{"formula": "low-density amorphous InGaZnO₄ (5.53 g/cm³)", "case": "O atom (bonded to 1 Ga and 2 Zn; 3.51 Å from the defect) at interstitial H (charge +1; as a hydroxyl; nearest metals Ga at 2.3 Å, Zn at 2.6 Å, Zn at 2.9 Å, Zn at 3.6 Å and Zn at 3.6 Å)", "xc": "HSE06 on r2SCAN geometries", "remark": "such values missed their lab check; a learned potential made the glass; includes a lasting rearrangement of the glass", "NQCC C_Q for ¹⁷O [MHz]": 4.06}
{"formula": "amorphous SiO₂ with 4.1 OH per 100 Å² of surface", "case": "reaction [C2H3O2]* + AlMe2(OiPr) → Me* + [C2H3O2]AlMe(OiPr) (AlMe2(OiPr) = isopropoxodimethylaluminium) at a full inhibitor layer of acetic acid (bound by AcOH + OH* → C2H3O2* + H2O; 3.4 per nm²), less one molecule per cell,, 1.45 nm² periodic slab, gas held at 10 Pa", "xc": "transition-state theory on ωB97M-V//r2SCAN+rVV10", "remark": "not checked against measurements; a higher saddle may lie on the way; an unconfirmed saddle; one patch of a glass that a learned potential made; the slab has a lower form; with estimated vibrations", "log10[k(250 °C)/s⁻¹] for the adsorbed precursor state reacting": -1.4}